F4H3NZr in P-1 by r2SCAN+rVV10 shifted to the HSE06 gap => refractive index at 589 nm (at 7° from b) 1.57, refractive index at 589 nm (at 19° from a) 1.60, refractive index at 589 nm (nearly perpendicular to the ab plane) 1.62
gold(III) phosphate in I-4 by r2SCAN shifted to the HSE06 gap => refractive index at 589 nm (across c) 2.30, refractive index at 589 nm (along c) 1.83
AcCl6Na2Rb in R3 by r2SCAN+rVV10 shifted to the HSE06 gap => refractive index at 589 nm (across c) 1.66, refractive index at 589 nm (along c) 1.65
STe3Tl2Y2 in P3m1 by r2SCAN+rVV10 shifted to the HSE06 gap => refractive index at 589 nm (across c) 3.24, refractive index at 589 nm (along c) 3.37
AgCl4Ru in P-1 by r2SCAN+rVV10 shifted to the HSE06 gap => refractive index at 589 nm (at 14° from c) 1.71, refractive index at 589 nm (at 48° from b) 2.08, refractive index at 589 nm (at 25° from a) 2.48
C10H6Ag2N10O6 in C2/c by r2SCAN+rVV10 shifted to the HSE06 gap => refractive index at 589 nm (at 40° from c) 1.94, refractive index at 589 nm (at 26° from a) 2.35, refractive index at 589 nm (along b) 2.41
AgHfRbS2Se in P21/m by r2SCAN+rVV10 shifted to the HSE06 gap => refractive index at 589 nm (at 21° from a) 2.54, refractive index at 589 nm (at 42° from c) 2.77, refractive index at 589 nm (along b) 2.91
BiK2Te4Y in P2/m by r2SCAN shifted to the HSE06 gap + SOC => refractive index at 589 nm (nearly perpendicular to the ab plane) 3.21, refractive index at 589 nm (along b) 4.09, refractive index at 589 nm (at 7° from a) 4.23
F5Tl in Cm by r2SCAN+rVV10 shifted to the HSE06 gap => refractive index at 589 nm (at 11° from c) 1.54, refractive index at 589 nm (along b) 1.65, refractive index at 589 nm (at 34° from a) 1.75
C2H6ClN3OS in P21/c by r2SCAN+rVV10 shifted to the HSE06 gap => refractive index at 589 nm (at 25° from a) 1.74, refractive index at 589 nm (along b) 1.76, refractive index at 589 nm (at 32° from c) 1.88
Cs3F9Ni2Tl in P-3m1 by r2SCAN+U shifted to the HSE06 gap => refractive index at 589 nm (across c) 1.84, refractive index at 589 nm (along c) 1.78
BaO3Sn2 in Pnna by r2SCAN shifted to the HSE06 gap => refractive index at 589 nm (along a) 2.84, refractive index at 589 nm (along b) 2.61, refractive index at 589 nm (along c) 2.65
F7Mn2 in P-1 by r2SCAN+U+rVV10 shifted to the HSE06 gap => refractive index at 589 nm (at 38° from c) 1.58, refractive index at 589 nm (at 46° from a) 1.64, refractive index at 589 nm (at 32° from b) 1.76
C19H13IN2O2 in P21 by r2SCAN+rVV10 shifted to the HSE06 gap => refractive index at 589 nm (along b) 1.74, refractive index at 589 nm (at 29° from c) 2.02, refractive index at 589 nm (at 40° from a) 2.13
Na2CdUCl8 in P2/m by r2SCAN+U shifted to the HSE06 gap => refractive index at 589 nm (at 35° from a) 1.70, refractive index at 589 nm (along b) 1.75, refractive index at 589 nm (at 39° from c) 1.77
Cu6NbVSe8 in P-42m by r2SCAN shifted to the HSE06 gap => refractive index at 589 nm (across c) 3.24, refractive index at 589 nm (along c) 3.22
LaMnCrO6 in P-31c by r2SCAN+U shifted to the HSE06 gap => refractive index at 589 nm (across c) 2.91, refractive index at 589 nm (along c) 2.77
AgSnSbSe3 in P21/m by r2SCAN+rVV10 shifted to the HSE06 gap => refractive index at 589 nm (at 50° from a) 4.03, refractive index at 589 nm (at 39° from c) 5.02, refractive index at 589 nm (along b) 5.74
Rb3NpO4(OH)2·H2O in P21/c by r2SCAN shifted to the HSE06 gap => refractive index at 589 nm (nearly perpendicular to the bc plane) 1.67, refractive index at 589 nm (along b) 1.72, refractive index at 589 nm (at 3° from c) 1.79
RbAgGeF6 in P312 by r2SCAN shifted to the HSE06 gap => refractive index at 589 nm (across c) 1.42, refractive index at 589 nm (along c) 1.41
C7H15B10CoS2 in P-1 by r2SCAN+rVV10 shifted to the HSE06 gap => refractive index at 589 nm (at 42° from a) 1.90, refractive index at 589 nm (at 53° from b) 1.97, refractive index at 589 nm (at 40° from b) 2.14
CoF6Li in P-1 by r2SCAN+U shifted to the HSE06 gap => refractive index at 589 nm (at 14° from b) 2.10, refractive index at 589 nm (at 14° from c) 2.13, refractive index at 589 nm (at 47° from a) 2.16
B2HgO6Sr2 in C2/m by r2SCAN shifted to the HSE06 gap => refractive index at 589 nm (at 12° from a) 1.82, refractive index at 589 nm (at 39° from c) 1.87, refractive index at 589 nm (along b) 1.90
C14H15FeNO2 in P21 by r2SCAN+rVV10 shifted to the HSE06 gap => refractive index at 589 nm (at 17° from a) 1.72, refractive index at 589 nm (along b) 1.78, refractive index at 589 nm (at 18° from c) 1.83